According to r²SCAN, Ni2IrCu2Zn2 intermetallic (C2/m) has a stiffness coefficient c44 of 88.3 GPa, a stiffness coefficient c55 of 51.1 GPa, a stiffness coefficient c66 of 98.8 GPa, a stiffness coefficient c15 of -39.5 GPa, a stiffness coefficient c25 of 1.4 GPa and a stiffness coefficient c35 of 38.0 GPa.

According to r2SCAN+rVV10, C11H15Cl2NO2 (P21) has a stiffness coefficient c46 of 0.9 GPa.

At the r2SCAN+U level, BaMo(PO4)2 (P-1) shows a stiffness coefficient c11 of 123 GPa, a stiffness coefficient c12 of 52.5 GPa, a stiffness coefficient c13 of 37.4 GPa, a stiffness coefficient c22 of 146 GPa, a stiffness coefficient c23 of 61.0 GPa and a stiffness coefficient c33 of 120 GPa.

According to r²SCAN, Ru2PdAl3 intermetallic (P4/mmm) has a stiffness coefficient c11 of 339 GPa, a stiffness coefficient c12 of 137 GPa, a stiffness coefficient c13 of 126 GPa, a stiffness coefficient c33 of 346 GPa, a stiffness coefficient c44 of 104 GPa and a stiffness coefficient c66 of 132 GPa.

At the r2SCAN+U level, ZnFeO(AsO4) (P212121) shows a stiffness coefficient c44 of 47.6 GPa, a stiffness coefficient c55 of 45.4 GPa and a stiffness coefficient c66 of 34.8 GPa.

According to r²SCAN, YCoIn intermetallic (C2/m) has a stiffness coefficient c11 of 112 GPa, a stiffness coefficient c12 of 76.4 GPa, a stiffness coefficient c13 of 42.4 GPa, a stiffness coefficient c22 of 101 GPa, a stiffness coefficient c23 of 65.6 GPa and a stiffness coefficient c33 of 124 GPa.

At the r²SCAN level, Pd9Cu2Ag (P4/mmm) shows a stiffness coefficient c11 of 209 GPa, a stiffness coefficient c12 of 152 GPa, a stiffness coefficient c13 of 152 GPa, a stiffness coefficient c33 of 209 GPa, a stiffness coefficient c44 of 74.2 GPa and a stiffness coefficient c66 of 71.4 GPa.

According to r²SCAN, Cr3Ni3Rh2 intermetallic (Immm) has a stiffness coefficient c11 of 277 GPa, a stiffness coefficient c12 of 139 GPa, a stiffness coefficient c13 of 134 GPa, a stiffness coefficient c22 of 302 GPa, a stiffness coefficient c23 of 141 GPa and a stiffness coefficient c33 of 233 GPa.

According to r²SCAN, MgTi5N6 (C2/m) has a stiffness coefficient c11 of 541 GPa, a stiffness coefficient c12 of 136 GPa, a stiffness coefficient c13 of 140 GPa, a stiffness coefficient c22 of 546 GPa, a stiffness coefficient c23 of 152 GPa and a stiffness coefficient c33 of 529 GPa.

At the r²SCAN level, Cs3AlO3 (cesium aluminum oxide) (P21/c) shows a stiffness coefficient c44 of 8.7 GPa, a stiffness coefficient c55 of 8.4 GPa, a stiffness coefficient c66 of 11.6 GPa, a stiffness coefficient c15 of -2.0 GPa, a stiffness coefficient c25 of -5.5 GPa and a stiffness coefficient c35 of -4.3 GPa.

According to r²SCAN, Y4IrGa3 intermetallic (Pmm2) has a stiffness coefficient c44 of 40.9 GPa, a stiffness coefficient c55 of 28.8 GPa and a stiffness coefficient c66 of 61.7 GPa.

According to r²SCAN, Y3Sc2Zn3 (Immm) has a stiffness coefficient c44 of 24.7 GPa, a stiffness coefficient c55 of 44.9 GPa and a stiffness coefficient c66 of 43.1 GPa.

According to r2SCAN+rVV10, MgSnAsP (Cc) has a stiffness coefficient c11 of 98.9 GPa, a stiffness coefficient c12 of 30.6 GPa, a stiffness coefficient c13 of 49.2 GPa, a stiffness coefficient c22 of 98.8 GPa, a stiffness coefficient c23 of 49.1 GPa and a stiffness coefficient c33 of 79.8 GPa.

According to r2SCAN+rVV10, CsICl6 (C2/c) has a stiffness coefficient c11 of 27.0 GPa, a stiffness coefficient c12 of 7.5 GPa, a stiffness coefficient c13 of 8.8 GPa, a stiffness coefficient c22 of 22.2 GPa, a stiffness coefficient c23 of 8.5 GPa and a stiffness coefficient c33 of 27.1 GPa.

At the r²SCAN level, SrN (C2/m) shows a stiffness coefficient c44 of 29.6 GPa, a stiffness coefficient c55 of 29.4 GPa, a stiffness coefficient c66 of 23.1 GPa, a stiffness coefficient c15 of 10.9 GPa, a stiffness coefficient c25 of -0.1 GPa and a stiffness coefficient c35 of 22.7 GPa.

According to r2SCAN+rVV10, CsOsH2Br8 (P-1) has a stiffness coefficient c11 of 21.5 GPa, a stiffness coefficient c12 of 7.4 GPa, a stiffness coefficient c13 of 5.0 GPa, a stiffness coefficient c22 of 20.3 GPa, a stiffness coefficient c23 of 5.3 GPa and a stiffness coefficient c33 of 35.2 GPa.